Simulation summary

r²SCAN on r²SCAN+rVV10 geometries predicts that V-doped 2H-WS$_2$ (P63/mmc) with 3.12% of W sites substituted (5.7×10²⁰ cm⁻³) (layered bulk crystal, periodic neutral dopants, pristine r2SCAN+rVV10 cell, no SOC) (remark: the same calculation in HSE06 missed its lab check) has a calculated change in E$_g$ with doping (host-like valence edge to host-like conduction edge) of -0.042 eV.
rev-vdW-DF2 gives the band of the twist of CH2 bonded to two C (mixed with the C-C stretch of CH2 bonded to C and N; rock of CH2 bonded to C and N; the lower in wavenumber of 2 such; one mode per cell) at the reacting site after the step O-H* + SiMe3(NC4H8) → O-SiMe2(NC4H8)* + CH4 on amorphous SiO2 with 4.1 OH per nm² (1.5 nm² cell) (remark: not checked against measurements; one small patch, and a learned potential made the glass; the product may have lower forms) an integrated IR absorption intensity per cell, polarised along the surface normal of 1.1 km/mol.
r2SCAN gives Ag interstitial migration in hexagonal NbB$_2$ (niobium diboride) (space group P6/mmm) a Bader charge on Ag at the saddle point of -0.30 e, a m_Ag at the TS of 0 Bohr magnetons, a relaxation volume ΔV$_{rel}$ at the transition state of 27.1 Å^3, a closest Ag-B contact in the saddle-point configuration of 2.04 angstrom and a closest Ag-Nb contact in the saddle-point configuration of 2.27 angstrom.
HSE06 gives Nb on the Ga site in zinc-blende gallium phosphide (spin-polarized, total moment 1 μB at charge state +1 and 2 μB at charge state 0) an ε(0/+1) − E$_v$ of 0.52 eV and a donor ionization energy (0/+1) of 1.74 eV.